Computed values

| Formula | Space group | System | Functional | Result |
|---|---|---|---|---|
| Be2GeON2 | Cmc21 | - | r2SCAN | ρ_calc 4.38 g/cm³; energy relative to the most stable decomposition products 44 meV/atom; cohesive energy 5.44 eV atom⁻¹ |
| Cu₅O₄F | P1̄, No. 2 | - | r2SCAN | ρ_calc 5.37 g/cm³; energy relative to the most stable decomposition products 36 meV/atom; cohesive energy 4.03 eV atom⁻¹; N(EF) 0.08 per eV per atom |
| Zr₂Cr₃Si₅ | C2/c, No. 15 | - | r2SCAN | ρ_calc 5.45 g/cm³; energy relative to the most stable decomposition products 73 meV/atom; cohesive energy 4.98 eV atom⁻¹; N(EF) 0.39 per eV per atom |
| HfMo3O6 | P-1 | - | r2SCAN | ρ_calc 7.88 g/cm³; energy relative to the most stable decomposition products 142 meV/atom; cohesive energy 6.29 eV atom⁻¹; N(EF) 0.13 per eV per atom |
| VNiSi₂ | Pbam, No. 55 | - | r2SCAN | ρ_calc 5.69 g/cm³; energy relative to the most stable decomposition products 44 meV/atom; cohesive energy 5.15 eV atom⁻¹; N(EF) 0.42 per eV per atom |
| Sc₂Pd₅Bi₃ | C2/m, No. 12 | - | r2SCAN+rVV10 | ρ_calc 10.46 g/cm³; energy relative to the most stable decomposition products 72 meV/atom; cohesive energy 4.46 eV atom⁻¹; N(EF) 0.32 per eV per atom |
| Zn₃WO₆ | P6₃/mcm, No. 193 | - | r2SCAN | ρ_calc 7.31 g/cm³; energy relative to the most stable decomposition products 328 meV/atom; cohesive energy 4.55 eV atom⁻¹ |
| BiCuNi₂O₆ | R3, No. 146 | - | r2SCAN+U+rVV10 | ρ_calc 7.59 g/cm³; energy relative to the most stable decomposition products 27 meV/atom |
| Os₂Si | C2/m, No. 12 | - | r2SCAN | ρ_calc 16.58 g/cm³; cohesive energy 7.00 eV atom⁻¹; N(EF) 0.614 per eV per atom |
| Ca₂₁Bi₈Br₁₈ | Fm3̄m, No. 225 | - | r2SCAN | ρ_calc 3.97 g/cm³; energy relative to the most stable decomposition products 17 meV/atom; cohesive energy 3.61 eV atom⁻¹ |
| V2Mn2C | P4/mmm | - | r2SCAN | ρ_calc 6.43 g/cm³; cohesive energy 4.97 eV atom⁻¹; N(EF) 0.523 per eV per atom |
| SiB2CS2 | R3m | - | r2SCAN+rVV10 | ρ_calc 2.74 g/cm³; energy relative to the most stable decomposition products 62 meV/atom; cohesive energy 5.61 eV atom⁻¹ |
| Al2GeTe | I-42d | - | r2SCAN+rVV10 | ρ_calc 3.98 g/cm³; energy relative to the most stable decomposition products -1 meV/atom; cohesive energy 3.76 eV atom⁻¹ |
| ScSbSe₂ | Pmc2₁, No. 26 | without spin polarization | r2SCAN+rVV10 | ρ_calc 4.91 g/cm³; cohesive energy 4.35 eV atom⁻¹ |
| HfRuTaO₇ | Immm, No. 71 | - | r2SCAN+rVV10 | ρ_calc 7.45 g/cm³; energy relative to the most stable decomposition products 148 meV/atom; cohesive energy 6.65 eV atom⁻¹; N(EF) 0.15 per eV per atom |
| AgRuO(PO4) | P212121 | - | r2SCAN+rVV10 | ρ_calc 5.74 g/cm³; energy relative to the most stable decomposition products -2 meV/atom; cohesive energy 5.01 eV atom⁻¹ |
| YGeO₃ | P2₁/c, No. 14 | - | r2SCAN | ρ_calc 4.81 g/cm³; energy relative to the most stable decomposition products 45 meV/atom; cohesive energy 6.10 eV atom⁻¹ |
| YCoMnF₇ | P2₁2₁2₁, No. 19 | - | r2SCAN+U | ρ_calc 4.48 g/cm³; energy relative to the most stable decomposition products 40 meV/atom |
| NbIn₂Sn | P1̄, No. 2 | without spin polarization | r2SCAN | ρ_calc 7.63 g/cm³; cohesive energy 3.69 eV atom⁻¹; N(EF) 0.414 per eV per atom |
| Y₂FeNi₉ | Immm, No. 71 | - | r2SCAN | ρ_calc 7.85 g/cm³; energy relative to the most stable decomposition products 7 meV/atom; cohesive energy 4.85 eV atom⁻¹; N(EF) 0.72 per eV per atom |
| Hf₆AlP₂ | P4/ncc, No. 130 | - | r2SCAN+rVV10 | ρ_calc 11.73 g/cm³; energy relative to the most stable decomposition products -26 meV/atom; cohesive energy 6.56 eV atom⁻¹; N(EF) 0.23 per eV per atom |
| Ni₆Ir | C2/m, No. 12 | - | r2SCAN | ρ_calc 11.55 g/cm³; energy relative to the most stable decomposition products 1 meV/atom; cohesive energy 5.01 eV atom⁻¹; N(EF) 0.97 per eV per atom |
| Ba3Hf2O7 | I4/mmm | - | r2SCAN | ρ_calc 7.70 g/cm³; energy relative to the most stable decomposition products -1 meV/atom; cohesive energy 6.75 eV atom⁻¹ |
| olivine cobalt(III) phosphate | - | - | r2SCAN+U | ρ_calc 3.82 g/cm³; energy relative to the most stable decomposition products 53 meV/atom |